{"formula": "GeSi2", "sg": "Cm", "case": "+2% uniaxial strain along [010]", "xc": "Tersoff (force field)", "strain energy per atom [meV/atom]": 3.667, "uniaxial normal stress (compression negative) [GPa]": 2.848}